DFT results

Formula & Symmetry & System & Functional & Remark & Result \\
\hline
TcAgF6 & R-3 & - & OFR2 & - & density of states N(E) averaged over approximately EF ± 0.2 eV 1.690 states/eV per atom \\
V₂GaC & R3̄m & - & HSE12s & - & density of states N(E) averaged over approximately EF ± 0.2 eV 0.469 states/eV per atom; average vF 4.058 10⁵ m/s \\
L12 Ni₃Sn & - & -0.5% biaxial strain in the (001) plane & PBEsol+SOC & doubtful: the average over energy may be far from the value at the Fermi level itself, and can even change the other way & density of states N(E) averaged over approximately EF ± 0.2 eV 0.696 states/eV per atom \\
W₂CoAl₃ & R3̄m & - & HSE & - & density of states N(E) averaged over approximately EF ± 0.2 eV 0.143 states/eV per atom \\
RuAl₅ & P4/mmm & - & OFR2 & doubtful & density of states N(E) averaged over approximately EF ± 0.2 eV 0.295 states/eV per atom \\
RuO2 & P42/mnm & +6.75% shear strain between [100] and [001] & PBEsol+SOC & - & density of states N(E) averaged over approximately EF ± 0.2 eV 0.600 states/eV per atom \\
AgSnBi & I4mm & - & rVV10 & - & density of states N(E) averaged over approximately EF ± 0.2 eV 0.462 states/eV per atom; Voigt–Reuss–Hill shear modulus 5.09 GPa; Young's modulus (Voigt–Reuss–Hill average) 14.77 GPa; c11 68.00 GPa; c12 45.60 GPa; c13 44.46 GPa \\
CrB-type WB & - & +1.2% biaxial strain in the (001) plane & GGA-PBEsol & - & density of states N(E) averaged over approximately EF ± 0.2 eV 0.423 states/eV per atom; average vF 6.441 10⁵ m/s; strain energy per atom 5.409 meV/atom; mean in-plane stress σ∥ (positive = tensile) 6.676 GPa \\
MnFe & Cmmm & - & GGA-PBEsol & doubtful & density of states N(E) averaged over approximately EF ± 0.2 eV 0.976 states/eV per atom; largest single-site spin moment (m_max) 1.422 Bohr magnetons \\
Ir3Si & I4/mcm & -2% biaxial strain in the (110) plane & r²SCAN & doubtful: the average over energy may be far from the value at the Fermi level itself, and can even change the other way & density of states N(E) averaged over approximately EF ± 0.2 eV 0.544 states/eV per atom \\
In₂Te₅ & C2/m & - & GGA-PBEsol & - & density of states N(E) averaged over approximately EF ± 0.2 eV 0.413 states/eV per atom \\
FePt2Ni & P4/mmm & +2.25% shear strain between [110] and [001] & DFT-LDA & - & density of states N(E) averaged over approximately EF ± 0.2 eV 1.085 states/eV per atom; average vF 2.840 10⁵ m/s; spin polarisation in the vicinity of the Fermi level -54.27 %; largest single-site spin moment (m_max) 2.934 Bohr magnetons; strain energy per atom 2.772 meV/atom; shear component of the stress tensor 3.081 GPa \\
InAl₂B₂BiSb₄ & Imm2 & +2.25% shear strain between [001] and [100] & r²SCAN & - & density of states N(E) averaged over approximately EF ± 0.2 eV 0.063 states/eV per atom; strain energy per atom 1.694 meV/atom; shear component of the stress tensor 0.956 GPa \\
WCu₃ & Fm3̄m & -3.6% biaxial strain in the (001) plane, other dimensions held & r²SCAN & - & density of states N(E) averaged over approximately EF ± 0.2 eV 0.513 states/eV per atom; average vF 3.877 10⁵ m/s; strain energy per atom 49.44 meV/atom; mean in-plane stress σ∥ (positive = tensile) -18.66 GPa \\
Co₃Sn₂AgIn₂ & R3m & - & HSE & doubtful: the cell isn't fully relaxed & density of states N(E) averaged over approximately EF ± 0.2 eV 0.336 states/eV per atom; spin polarisation in the vicinity of the Fermi level -10.54 %; largest single-site spin moment (m_max) 2.012 Bohr magnetons \\
RhCuIn₃ & I4mm & - & GGA-PBEsol & - & density of states N(E) averaged over approximately EF ± 0.2 eV 0.390 states/eV per atom \\